compound; symmetry; system; functional; remark; result
gas-phase fragmentation of the P(O)H₂⁻ anion to O⁻ and neutral PH₂; -; -; ωB97M-V//ωB97X-D3(BJ); not checked against measurements; dissociation energy (T = 0 K) 5.03 eV
gas-phase reaction GaF3(py) → GaF3 + pyridine; -; py: pyridine; ωB97M(2)//PBE0-D3(BJ); this method missed its lab check; bond-breaking enthalpy at 298 K 168.7 kJ/mol
COH* → OH* + C* on O-precovered Ru(0001) (9.8 O/nm²); -; 1.02 nm² cell; harmonic transition-state theory on r²SCAN+rVV10//rev-vdW-DF2; "the same calculation in rev-vdW-DF2 missed its lab check on clean surfaces' barriers; the barrier may be too high, as the path starts above the reactants' lowest state"; "log₁₀ of the forward rate constant kf (s⁻¹) at 200 °C -9.7; log₁₀ of the forward rate constant kf (s⁻¹) at 300 °C -5.7; log₁₀ of the forward rate constant kf (s⁻¹) at 400 °C -2.9; lg(k_rev/s⁻¹) at 300 °C, site-normalised, unit coverages 2.3"
gaseous Ni(MeCp)2; -; name: bis(methylcyclopentadienyl)nickel; B2GP-PLYP-D3(BJ)//ωB97X-D3(BJ); spin-contaminated; IE_v 6.65 eV
the reaction BCl* → B* + Cl* on Co(0001); -; -; r²SCAN+rVV10//rev-vdW-DF2; not checked against measurements; ΔE_rxn (species adsorbed separately) 0.17 eV
gas-phase dissociation GaMe3(CO) → GaMe3 + CO; -; -; PBE0-D3(BJ)//ωB97X-D3(BJ); not checked against measurements; BDE at 0 K 0.18 eV
a-InGaZnO₄ (cooling rate 3 K/ps); -; O atom (bonded to 2 Ga and 1 Zn at 1.83 to 1.97 Å), defect-free, quenched sample 8; LAK on r²SCAN geometries; "such values missed their lab check; a learned potential made the glass"; ¹⁷O QCC (C_Q) 4.17 MHz
Ir(CH₃)(CO)₃ adsorbate on the Al/Ir-terminated IrAl(110) facet; -; -; rev-vdW-DF2; some starts fell apart, so it may be short-lived; "q_ads (Bader) -0.83 e; ΔΦ upon adsorption (1 adsorbate per 1.02 nm²) 0.14 eV; highest harmonic vibrational frequency of the adsorbate 3036 cm^-1"
wurtzite GaN with Er on 25% of the cation sites; -; stress-free, one quasi-random Ga36Er12N48 cell, lowest unconstrained path found for polarization reversal in 48 formula units; r²SCAN; not checked against measurements; polarisation switching barrier 91.2 meV per formula unit
α-Al₂O₃; R-3c; tungsten at an interstitial site (Wᵢ), charge +1, spin 1/2, about Ci symmetry, nucleus: Al with 6 O at 1.83 to 2.01 Å, 2.86 Å from the atom with the most spin, mean of 2 alike; DD-PBE0 on HSE06 geometries; the isotropic part lacks core polarization; "a_iso(²⁷Al) 6.56 MHz; axial hyperfine coupling constant b of ²⁷Al with A∥ = a + 2b 0.51 MHz"
gas-phase dissociation LaMeCl2 → LaCl2 + CH3; -; -; ωB97M-V//ωB97X-D3(BJ); not checked against measurements; BDE at 0 K 2.87 eV
interface between hcp Re(0001) and fcc Cu(111); -; listed from the bottom up, matched at 13:16 surface cells, strained by up to 0.8%, each crystal's close-packed rows turned from the last one's by 14°; PBEsol; "the same calculation in r2SCAN missed its lab check; an idealized interface"; adhesion work of Cu atop Re 3.54 J m⁻²
elementary step CF₃CO* → CF₃* + CO* on Rh(111) at an O precoverage of 6.0 nm⁻²; -; 1.01 nm² cell; optB88-vdW//rev-vdW-DF2; not checked against measurements; ΔE_rxn (species adsorbed separately) -0.95 eV
EtCOOH adsorbed on a free monolayer of MoS2; -; coverage 0.72 per nm², intact; HSE06-D3//r²SCAN+rVV10; not checked against measurements; Ead (negative values indicate attraction to the surface) -0.48 eV
isolated neutral Kr–I diatomic system; -; lowest electronic state found; scalar-relativistic r²SCAN; -; HOMO energy at 3.5 Å -6.88 eV
two-dimensional GeS monolayer with the SnS-type lattice; -; at +1% biaxial strain, relaxed from a polar start; r²SCAN; not checked against measurements; "σAC (2D stress along armchair, positive for tension) 0.31 N/m; σ_2D along the zigzag direction (tensile > 0) 0.66 N/m"
Cu₂O(100) with bridging OH at an areal density of 5.6/nm², standing in for copper's native oxide; -; "reaction O-[C4H12NSi]* + Ru(EtCp)2 → O-Ru(EtCp)* + [C4H12NSi]EtCp (Ru(EtCp)2 = bis(ethylcyclopentadienyl)ruthenium) at a full inhibitor layer of bis(dimethylamino)dimethylsilane (bound by SiMe2(NMe2)2 + H* → SiC4H12N* + C2H7N; 1.4 per nm²), 1.43 nm² cell, gas at 10 Pa"; transition-state theory on HSE06-D3(BJ)//r²SCAN+rVV10; "not checked against measurements; from a constrained structure, not a true saddle; the final products' energy is unknown; with estimated vibrations"; "common logarithm of the net per-site reaction rate in s⁻¹ at 150 °C, competition from other reactions ignored -48.8; common logarithm of the net per-site reaction rate in s⁻¹ at 250 °C, competition from other reactions ignored -39.7; common logarithm of the net per-site reaction rate in s⁻¹ at 350 °C, competition from other reactions ignored -33.6"
gas-phase dissociative ionization e⁻ + GaMe2(SiCl3) → GaMe(SiCl3) + CH3⁺ + 2 e⁻; -; -; ωB97M-V//ωB97X-D3(BJ); not checked against measurements; reaction threshold energy from thermochemistry at 0 K 12.91 eV
amorphous In-Zn mixed oxide with a molar In-to-Zn ratio of 5:1; -; "In atom (bonded to 4 O; 3.02 Å from the defect) at an O vacancy (charge +2; the missing O was bonded to 3 In and 1 Zn; nearest metals Zn at 2.5 Å, In at 2.6 Å, In at 2.7 Å, In at 2.7 Å and In at 3.0 Å)"; HSE06 on r²SCAN geometries; "such values missed their lab check, which had only other elements; a learned potential made the glass"; quadrupole coupling constant C_Q of ¹¹⁵In 308 MHz
InSb; F-43m; In-site Ca at the (111) ISF, charge -1; PBEsol on rescaled r²SCAN geometries (VASP); "not checked against measurements; uncertain by about 0.005 eV from the potential step across the fault"; dopant segregation energy at the site closest to the fault plane, taken from the side of the polar fault with the lower dopant energy, negative values meaning segregation is favored -0.088 eV
layered hexagonal (held flat) GaN with Mg on 16.7% of the cation sites and Ti on 16.7% of the cation sites; -; stress-free, one quasi-random Ga32Mg8Ti8N48 cell; PBEsol; not checked against measurements; total energy difference with respect to the wurtzite phase 231.6 meV per formula unit
rutile cell of 8 TiO₂ formula units in which 4 Ga and 4 Sb occupy Ti sites; -; lowest arrangement found, stress-free, space group P-421m, the ideal rutile cell's axes a ≤ b; LDA; not checked against measurements; "a-axis lattice constant 4.576 Å; length of lattice vector b 4.576 Å; unit cell parameter c 3.041 Å; volume per formula unit 31.84 Å³"
Si at the Σ9 symmetric tilt grain boundary with [1-10] tilt axis and (114) habit plane in fcc Ir; -; substituting on the most compressed Ir site, one solute atom per 1.25 nm²; r²SCAN; this method missed its lab check; segregation energy relative to a substitutional site in bulk Ir (negative = favorable segregation) 0.00 eV
RuSi; Pm-3m; self-supporting film (orientation (100), thickness 0.44 nm), 3 atomic layers, both faces Si-terminated, 300 K, current along [010]; PBEsol + non-self-consistent spin-orbit coupling on rescaled r²SCAN geometries; not checked against measurements; "width-normalised Sharvin conductance GSh/W 5.12 G₀/nm; Sharvin conductance per unit cross section GSh/A 0.908 ×10¹⁵ S/m²; ballistic conductance per area normalized to the bulk value 2.07; σ/σ_bulk in the constant relaxation time approximation with τ = τ_bulk 1.27"
a-In–Ga–Zn–O with cation ratio In:Ga:Zn = 4:1:1; -; O atom (bonded to 2 In, 1 Ga and 1 Zn at 1.95 to 2.15 Å), defect-free, quenched sample 4; HSE06 on r²SCAN geometries; "such values missed their lab check; a learned potential made the glass"; ¹⁷O QCC (C_Q) 2.38 MHz
reaction EtCpH* → (EtCp)* + H* on Co/Si-terminated CoSi2(110); -; EtCpH: 1-ethylcyclopentadiene; harmonic transition-state theory on rev-vdW-DF2; this method missed its lab check on barriers; "log₁₀ of the forward rate constant kf (s⁻¹) at 200 °C 6.3; log₁₀ of the forward rate constant kf (s⁻¹) at 300 °C 7.6; log₁₀ of the forward rate constant kf (s⁻¹) at 400 °C 8.5; lg(k_rev/s⁻¹) at 300 °C, site-normalised, unit coverages 7.3; log10 of the fraction of gas-phase collisions with the surface that lead to reaction at 300 °C 0.0"
the reaction 7 AlH3(N(CH3)3)(g) + TiBr4(g) → Al3Ti(s) + 4 AlH2Br(g) + 7 N(CH3)3(g) + 13/2 H2(g); -; -; rev-vdW-DF2; this method missed its lab check, putting depositions too far uphill; "ZPE-uncorrected reaction energy (electronic energies only) 2.73 eV; ΔrG at 200 °C, pi = 1 bar for every gas -3.81 eV; ΔrG at 300 °C, pi = 1 bar for every gas -5.04 eV; ΔrG at 400 °C, pi = 1 bar for every gas -6.28 eV"
AlN (wurtzite), Zn content 8.33% and Si content 8.33% of cation sites; -; (0001) film at -3% biaxial strain, one quasi-random Al40Zn4Si4N48 cell; PBEsol; the same calculation in r2SCAN+rVV10 missed its lab check; "εxx^∞ (x ⊥ c) 4.63; electronic contribution-only relative permittivity ε∞,33, 3 ∥ c 4.98"
polar dissociation of an isolated CF₂Cl molecule to CF₂⁺ and Cl⁻ by electron impact; -; -; PBE0-D3(BJ)//ωB97X-D3(BJ); not checked against measurements; reaction threshold energy from thermochemistry at 0 K 10.00 eV
wurtzite GaN doped with 8.33% In on the cation sites; -; (0001) film at -2% biaxial strain, one quasi-random Ga44In4N48 cell; r²SCAN; not checked against measurements; kt² 0.8 %
(101) surface of α-cristobalite SiO₂ with 4.9 F/nm²; -; ligand transfer F* + SOCl2 → Cl* + SOFCl, which hands Cl to a top Si atom (originally bonded to 3 O and 1 F), 1.63 nm² cell; RPBE//r²SCAN+rVV10; r2SCAN+rVV10 missed its lab check on barriers; "activation energy from the adsorbed state 2.52 eV; transition-state energy vs. reactants at infinite separation 2.76 eV; barrier for the reverse step, starting from the adsorbed products 2.11 eV; maximum energy climb along the path through desorption, from any state to a later one 2.76 eV"
the aqueous cleavage of the B-F bond of [B(OH)2F-F]⁻ by water; -; 3 further explicit waters, in pure water, dissociative path; PBE0-D3(BJ)/SMD//B3LYP-D4; this method missed its lab check; "free energy of the pre-reaction complex with respect to the isolated reactants at 25 °C 10.6 kJ/mol; Gibbs energy of the first transition state relative to the separated reactants (B-F breaks, 25 °C) 55.1 kJ/mol; G(intermediate) − G(separated reactants) at 25 °C (bond cleaved, no new bond in its place) 18.3 kJ/mol; relative free energy of TS2 at 25 °C (B-O bond formation, separated reactants taken as zero) 54.1 kJ/mol; ΔGPC relative to isolated reactants (T = 25 °C) 29.5 kJ/mol"